Simulation summary

r²SCAN+rVV10 predicts that tetragonal BiOCl (space group No. 129) has an exfoliation energy (E_exf) of 25.6 meV/Å².
r²SCAN+D4 predicts that Ta₂PtSe₆ (space group No. 162) has an exfoliation energy (E_exf) of 17.2 meV/Å² and a non-dispersion part of the exfoliation energy of 4.19 meV/Å².
r²SCAN+U+rVV10 predicts that MnGe2I6 (space group P-31m) has an exfoliation energy (E_exf) of 13.2 meV/Å².
r²SCAN+rVV10 predicts that Pd(IO₃)₂ (space group No. 61) has an exfoliation energy (E_exf) of 49.5 meV/Å² and a non-dispersion part of the exfoliation energy of 28.9 meV/Å².